Computed values

When a neutral tin vacancy defect in La5Sn3 in P6_3/mcm (32 atoms/cell) is calculated with DFT-PBEsol, the mean density of states in a window of roughly ±0.4 eV centred on E_F is 1.187 states/eV per atom.
When Na substituting for Ca in CaMgC2N4 in C2/m (1 in 4) is calculated with HSEsol, the calculated maximum bandgap in the neighbourhood of the Fermi energy is 4.759 eV and the calculated occupied-unoccupied gap is 0.000 eV.